Calculated properties

crystal; system; method; remark; result
amorphous InGaZnO4; "O atom (bonded to 2 In and 1 Ga; 3.83 Å from the defect) at interstitial H (charge -1; as H on metal; nearest metals Zn at 1.7 Å, Ga at 1.7 Å, Ga at 3.1 Å, In at 3.4 Å and In at 3.4 Å)"; HSE06 on r2SCAN geometries; "such values missed their lab check; a learned potential made the glass; usually not the lowest form at this charge; includes a lasting rearrangement of the glass"; quadrupole coupling C_Q of ¹⁷O 5.48 MHz
amorphous indium gallium zinc oxide with an atomic ratio of In:Ga:Zn = 1:2:1; "O atom (bonded to 1 Ga and 3 Zn; 3.62 Å from the defect) at interstitial H (charge +1; as a hydroxyl; nearest metals Ga at 2.4 Å, Ga at 2.4 Å, Zn at 2.4 Å, Ga at 2.7 Å and Zn at 2.8 Å)"; LAK on r2SCAN geometries; "such values missed their lab check; a learned potential made the glass"; quadrupole coupling C_Q of ¹⁷O -2.30 MHz
amorphous In-Ga-Zn oxide (In:Ga:Zn = 4:2:3); "O atom (bonded to 1 In, 1 Ga and 1 Zn; 3.32 Å from the defect) at an O vacancy (charge 0; the missing O was bonded to 3 In and 1 Zn; nearest metals In at 1.9 Å, In at 2.2 Å, Zn at 2.3 Å, In at 2.3 Å and Zn at 3.2 Å)"; HSE06 on r2SCAN geometries; "such values missed their lab check; a learned potential made the glass; it may ionize in a larger cell"; quadrupole coupling C_Q of ¹⁷O 3.83 MHz
amorphous indium gallium zinc oxide with an atomic ratio of In:Ga:Zn = 4:1:1; "O atom (bonded to 3 In and 1 Ga; 2.57 Å from the defect) at interstitial H (charge +1; as a hydroxyl; nearest metals Zn at 2.3 Å, In at 2.6 Å, Ga at 2.7 Å, In at 2.7 Å and In at 2.9 Å)"; LAK on r2SCAN geometries; "such values missed their lab check; a learned potential made the glass; includes a lasting rearrangement of the glass"; quadrupole coupling C_Q of ¹⁷O -2.19 MHz
amorphous indium gallium zinc oxide with an atomic ratio of In:Ga:Zn = 3:1:2; O atom (bonded to 3 In and 1 Zn at 2.04 to 2.25 Å), pristine structure from quench run 2; LAK on r2SCAN geometries; "such values missed their lab check; a learned potential made the glass"; quadrupole coupling C_Q of ¹⁷O -2.59 MHz
amorphous indium gallium zinc oxide with an atomic ratio of In:Ga:Zn = 2:1:2; O atom (bonded to 1 In, 1 Ga and 1 Zn at 1.86 to 2.10 Å), pristine structure from quench run 2; DFT-r2SCAN; "such values missed their lab check; a learned potential made the glass"; "quadrupole coupling C_Q of ¹⁷O 4.30 MHz; field-gradient asymmetry η 0.58"
amorphous indium gallium zinc oxide with an atomic ratio of In:Ga:Zn = 1:1:2; O atom (bonded to 4 Zn at 1.97 to 2.03 Å), pristine structure from quench run 3; DFT-r2SCAN; "such values missed their lab check; a learned potential made the glass; the sign means little, as η is near 1"; "quadrupole coupling C_Q of ¹⁷O -2.43 MHz; field-gradient asymmetry η 0.94"
indium zinc oxide (amorphous, 1 In per 1 Zn); "O atom (bonded to 2 In and 2 Zn; 2.87 Å from the defect) at an O vacancy holding one H (charge +1; as H on metal; the missing O was bonded to 3 In and 1 Zn; nearest metals Zn at 2.0 Å, In at 2.2 Å, In at 2.2 Å, In at 2.7 Å and Zn at 3.3 Å)"; HSE06 on r2SCAN geometries; "such values missed their lab check; a learned potential made the glass; the sign means little, as η is near 1"; quadrupole coupling C_Q of ¹⁷O 1.16 MHz
amorphous In-Ga oxide (In:Ga = 3:1); "O atom (bonded to 3 In; 3.29 Å from the defect) at an O vacancy (charge 0; the missing O was bonded to 3 In and 1 Ga; nearest metals Ga at 1.6 Å, In at 1.9 Å, In at 2.4 Å, In at 2.5 Å and In at 3.7 Å)"; LAK on r2SCAN geometries; "such values missed their lab check; a learned potential made the glass"; quadrupole coupling C_Q of ¹⁷O 2.42 MHz
amorphous indium gallium zinc oxide with an atomic ratio of In:Ga:Zn = 3:2:1; O atom (bonded to 2 In, 1 Ga and 1 Zn at 1.87 to 2.22 Å), pristine structure from quench run 2; DFT-r2SCAN; "such values missed their lab check; a learned potential made the glass"; "quadrupole coupling C_Q of ¹⁷O -1.33 MHz; field-gradient asymmetry η 0.52"
amorphous indium gallium zinc oxide with an atomic ratio of In:Ga:Zn = 5:1:3; "O atom (bonded to 3 In and 1 Zn; 3.62 Å from the defect) at interstitial H (charge +1; as a hydroxyl; nearest metals Zn at 2.3 Å, Zn at 2.6 Å, In at 2.6 Å, In at 2.6 Å and Ga at 2.8 Å)"; HSE06 on r2SCAN geometries; "such values missed their lab check; a learned potential made the glass"; quadrupole coupling C_Q of ¹⁷O -0.91 MHz
amorphous Ga2O3; O atom (bonded to 3 Ga at 1.83 to 1.91 Å) (the lower in coupling of 2 such), pristine structure from quench run 2; HSE06 on r2SCAN geometries; "such values missed their lab check; a learned potential made the glass"; quadrupole coupling C_Q of ¹⁷O 5.82 MHz
amorphous In2O3; O atom (bonded to 4 In at 2.13 to 2.21 Å), defect-free, quenched sample 2; LAK on r2SCAN geometries; "such values missed their lab check; a learned potential made the glass; the sign means little, as η is near 1"; quadrupole coupling C_Q of ¹⁷O -2.01 MHz
indium gallium oxide (amorphous, 2 In per 1 Ga); "O atom (bonded to 4 In; 3.28 Å from the defect) at an O vacancy (charge +2; the missing O was bonded to 3 In and 1 Ga; nearest metals Ga at 2.1 Å, In at 2.4 Å, In at 2.6 Å, Ga at 3.2 Å and In at 3.3 Å)"; DFT-r2SCAN; "such values missed their lab check; a learned potential made the glass"; "quadrupole coupling C_Q of ¹⁷O 3.23 MHz; field-gradient asymmetry η 0.83"
amorphous indium gallium zinc oxide with an atomic ratio of In:Ga:Zn = 2:1:1; "O atom (bonded to 3 In; 2.80 Å from the defect) at an O vacancy (charge +2; the missing O was bonded to 3 In and 1 Zn; nearest metals In at 2.4 Å, Zn at 2.5 Å, In at 2.6 Å, In at 2.6 Å and In at 3.4 Å)"; DFT-r2SCAN; "such values missed their lab check; a learned potential made the glass"; "quadrupole coupling C_Q of ¹⁷O 5.30 MHz; field-gradient asymmetry η 0.14"
gallium zinc oxide (amorphous, 2 Ga per 1 Zn); "O atom (bonded to 3 Ga; 3.30 Å from the defect) at an O vacancy holding one H (charge +1; as H on metal; the missing O was bonded to 3 Ga; nearest metals Ga at 1.8 Å, Ga at 2.0 Å, Ga at 2.3 Å, Zn at 3.2 Å and Ga at 3.3 Å)"; HSE06 on r2SCAN geometries; "such values missed their lab check; a learned potential made the glass"; quadrupole coupling C_Q of ¹⁷O 4.65 MHz